amorphous InGaZnO4 of low density (5.53 g/cm³), O atom (bonded to 3 In and 1 Zn; 3.37 Å from the defect) at interstitial H (charge -1; as H on metal; nearest metals Zn at 1.7 Å, In at 1.9 Å, Zn at 3.0 Å, Ga at 3.3 Å and Ga at 3.5 Å) | LAK on r2SCAN geometries (remark: such values missed their lab check; a learned potential made the glass; usually not the lowest form at this charge) | ¹⁷O QCC (C_Q) -2.06 MHz